- LaPdSb (#186): r2SCAN+rVV10 formation energy per atom -1.26 eV per atom
- RbCrICl2 (#132): r2SCAN+U formation energy per atom -1.45 eV per atom
- RbCaAs (P4/nmm): DFT (r2SCAN) formation energy per atom -1.04 eV per atom
- Li4OsO5 (#2): DFT (r2SCAN) formation energy per atom -1.84 eV per atom
- ZrAsTe (#71): DFT (r2SCAN) formation energy per atom -1.00 eV per atom
- LiSrAs (P63/mmc): DFT (PBE) formation energy per atom -1.03 eV per atom
- Cs2GeBr4 (#139): DFT (r2SCAN) formation energy per atom -1.46 eV per atom
- NaFeCl4 (#19): r2SCAN+U formation energy per atom -1.39 eV per atom
- NbO2 (#14): r2SCAN+rVV10 formation energy per atom -2.80 eV per atom [experiment: NbO2 (I41/a): formation enthalpy -799.3 kJ/mol (298 K)]
- K2TeI6 (#148): r2SCAN+rVV10 formation energy per atom -0.84 eV per atom
- LiCu2TaSe4 (#121): vdW-DF-cx formation energy per atom -0.61 eV per atom
- Ba2MnIF5 (Immm): DFT (r2SCAN) formation energy per atom -3.41 eV per atom
- NaAu3 (#166): DFT (r2SCAN) formation energy per atom -0.29 eV per atom
- NiCo2SiS4 (#121): DFT (r2SCAN) formation energy per atom -0.51 eV per atom
- OsGe2 (#12): DFT (r2SCAN) formation energy per atom -0.06 eV per atom
- SbAsCl3F5 (#11): r2SCAN+D4 formation energy per atom -1.81 eV per atom
- Te2SO7 (#31): DFT (PBE) formation energy per atom -1.12 eV per atom
- SrCa2P2 (#164): LAK formation energy per atom -1.32 eV per atom
- Mo2GeB2 (#63): DFT (r2SCAN) formation energy per atom -0.28 eV per atom
- BaSrMo2O6 (P4/mmm), no spin: DFT (r2SCAN) formation energy per atom -2.62 eV per atom
- CsMnN (#129): DFT (r2SCAN) formation energy per atom -0.32 eV per atom
- NiOsSi (F-43m): DFT (r2SCAN) formation energy per atom -0.18 eV per atom
- ScTi2B2O (#65): DFT (PBE) formation energy per atom -1.55 eV per atom
- HgSnF7 (#1): optB86b-vdW formation energy per atom -1.84 eV per atom